At the r²SCAN level, a C vacancy near the interface of nitrided SiO2 on the polar faces of 4H-SiC (3.8 Å into the 4H-SiC from interface 1, the Si face, (0001), of 4H-SiC against nitrided SiO2) (remark: one site in one model; a metastable level in HSE06; the same calculation in HSE06 missed its lab check) shows a transition level above valence band of 4H-SiC (0/-1) of 2.15 eV and a transition level above valence band of 4H-SiC (-1/-2) of 2.06 eV.